Within DFT-HSE06, 6H-Ba$_{3}$SrTa$_{2}$O$_{9}$ (at p = 9 GPa) is found to have a volumetric change of -7.967 %.